1. Cu3Se2 (space group P-421m): PBEsol electronic density of states near the Fermi level (within about 0.4 eV) 0.567 states/eV per atom
2. CoPd (space group P-6m2), (11-20) surface, 5.3 Å film: PBE (remark: doubtful: it includes the strain energy of another functional's geometry) γ_surf 2.0 J/m2
3. Ag2CuSn (space group Pmn21): PET-MAD-S 1.6 (machine-learned potential) Hill-averaged shear modulus GH 22.72 GPa, polycrystalline Young's modulus (Hill) 62.91 GPa, Poisson's ratio (Voigt–Reuss–Hill average) 0.385, longitudinal wave velocity of the polycrystalline aggregate 3.557 km s⁻¹, vt (polycrystal) 1.540 km s⁻¹, θD from elastic constants 200.5 K
4. CoNi₄Si₁₀ (space group Immm): AM05 electronic density of states near the Fermi level (within about 0.4 eV) 0.232 states/eV per atom
5. Ti₄CN(100) surface (space group Cmmm), 3.5-Å-thick slab: PBE mean nearest-neighbour (NN) spacing 2.043 Å, distance between the top and bottom atomic planes of the slab 2.577 Å, minimum interatomic distance 2.011 Å
6. TaSiC₂(112̄0) surface (space group R3m), 8.0-Å-thick slab: r2SCAN (remark: doubtful: it includes the strain energy of another functional's geometry) γ_surf 2.0 J/m2
7. AuCu₃Sn₄ (space group P3̄m1): MACE-MPA-0 (machine-learned potential) (remark: without LO-TO splitting) highest phonon wavenumber at q = 0 (without LO–TO splitting) 199 cm-1
8. Fe4Ni (space group C2/m): PBEsol net magnetization 2.0 μ_B/atom [experiment: Fe0.8Ni0.2 (alloy): saturation moment per atom 2.22 μB]
9. Be₂MnCo (space group Fm3̄m), Ru atom occupying a Co lattice site, substitution level 1/8: PBEsol a 5.281 Å, average distance from the dopant site to its 8 nearest neighbors 2.332 Å, change in average atomic volume 1.958 %
10. silicon(IV) sulfide (SiS₂) (space group P2₁/c): PBE+D3 calculated energy band gap 2.8 eV
11. manganese diselenide (MnSe₂) (space group Pa3̄), (001) slab, 5.8-Å-thick slab: LDA (remark: not the ground state; doubtful) WF 4.8 eV
12. alpha-elemental bismuth(112̄0) surface, 11.5-Å-thick slab: PET-OMat-S (machine-learned potential) γ_surf 0.5 J/m2 [experiment: Bi (phase not stated): mean surface energy 0.55 J/m² (523 K)]
13. GaSc₃B₂N₆ (space group Cm): PBE D_calc 3.701 g/cm^3, mean nearest-neighbour (NN) spacing 1.767 Å, a 11.19 Å, unit cell dimension b 3.061 Å, c lattice constant 8.248 Å, angle between the a and c axes of the conventional cell 99.76 °
14. AgAl(112̄0) surface (space group R3̄m), 5.9-Å-thick slab: PET-MAD-S 1.6 (machine-learned potential) γ_surf 1.0 J/m2
15. chalcopyrite AISe: LDA formation energy per atom -0.4 eV/atom [experiment: formation enthalpy -241.8 kJ/mol, or -0.6265 eV/atom]
16. LaAuAl₃(100) surface (space group I4mm), 8.8-Å-thick slab: PBE γ_surf 1.2 J/m2